Calculated properties

F8 Fe1 Mg3 (Cmmm, #65) ([010]–[100] shear strain: +5.4%) was studied in TPSS, where its net magnetization equals 0.33 μ_B/atom.

Within DFT (LDA), B2 CuZr (remark: doubtful) is found to have a net magnetization of 0.00 μ_B/atom.

Within DFT (r2SCAN), CoH (Fm-3m) is found to have a net magnetization of 0.71 μ_B/atom.

Co3Ni4Cu3 (P3m1) (-2% biaxial strain in the (0001) plane) was studied in vdW-DF, where its net magnetization equals 0.64 μ_B/atom.